DFT results

We ran r2SCAN meta-GGA on interstitial H near the interface of SiO2 on relaxed Si0.25Ge0.75(001) (depth of 5.7 Å in amorphous SiO2 from interface 2, 1 O neighbor(s) in charge state +1, 1 Si neighbor(s) in charge state -1) (remark: one site in one model; shallow levels aren't counted; its depth differs with its charge) and found that its stable charge across the gap of Si0.25Ge0.75 is -1 e.